Calculated properties

## AlBeZnHgCuTe$_{5}$ (010) surface in #5
r2SCAN+rVV10 results
specific surface energy: 0.48 J/m2